Calculated properties

| Crystal | Symmetry | Case | Functional | Average isomer shift relative to Ir metal [mm/s] |
|---|---|---|---|---|
| MoRhIr2 | Ama2 | 193Ir Mössbauer spectrum | r2SCAN | 0.71 |
| FeCoIr6 | P4/mmm, No. 123 | 193Ir Mössbauer parameters | r2SCAN | 0.40 |
| VCr4Ir5 | P4/mmm, No. 123 | 193Ir Mössbauer parameters | r2SCAN | 1.19 |
| La2Ir3AuAs4 | P-4m2, No. 115 | 193Ir Mössbauer parameters | r2SCAN | -0.36 |
| Mn3FeIr12 | P4/mmm, No. 123 | 193Ir Mössbauer parameters | r2SCAN | 0.43 |
| Co5RhIr4 | P-1 | 193Ir Mössbauer spectrum | r2SCAN | 0.60 |
| Ti5Ir6Cu | Immm, No. 71 | 193Ir Mössbauer parameters | r2SCAN | 1.13 |
| Fe3Co2Ir3 | Pmmm, No. 47 | 193Ir Mössbauer parameters | r2SCAN | 0.50 |